clean Pt(111), F atom (bonded to Pt of the surface) of the adsorbed product of the step WF6 → WF5* + F*, θ = 0.94 nm⁻² / r²SCAN on r²SCAN+rVV10 geometries (remark: the program warned about the relaxation's electronic state; the product may have lower forms) / Q_Bader of F (ground state): -0.54 e / Bader atomic charge q(F) in the core-hole final state, hole charge counted: 0.01 e / screening electrons gained by the adsorbate with the core hole (Bader count, which overstates charge transfer): 0.50
Ge(100)-(2×1), with one OH and one H on each dimer, and every OH on the same side of the row, F atom (in F2N; bonded to N; one of 2 alike) of reacted NF3 (split into F2N (on Ge) and F (on Ge)), coverage 0.78 per nm² / r²SCAN on r²SCAN+rVV10 geometries (remark: other products may be lower; less sure, as electrons probably drifted into a level that the hole pulls down) / Bader atomic charge q(F) in the core-hole final state, hole charge counted: 0.14 e / screening electrons gained by the adsorbate with the core hole (Bader count, which overstates charge transfer): 0.41
bare InAs(110), F atom (in F5W; bonded to W; F-W 1.90 Å; one of 4 alike) of the adsorbed product of the step WF6 → WF5* + F*, coverage 0.64 per nm² / r²SCAN on r²SCAN+rVV10 geometries (remark: the product may have lower forms; less sure, as electrons probably drifted into a level that the hole pulls down) / Bader atomic charge q(F) in the core-hole final state, hole charge counted: -0.01 e / screening electrons gained by the adsorbate with the core hole (Bader count, which overstates charge transfer): 0.45
clean β-Si3N4(0001) surface, F atom (bonded to S; one of 5 alike) of intact adsorbed SF6, θ = 0.67 nm⁻² / r²SCAN on r²SCAN+rVV10 geometries (remark: the surface is metastable, as it has a lower form; at best metastable, as a reacted form is lower; less sure, as electrons probably drifted into a level that the hole pulls down) / Bader atomic charge q(F) in the core-hole final state, hole charge counted: 0.03 e / screening electrons gained by the adsorbate with the core hole (Bader count, which overstates charge transfer): 0.48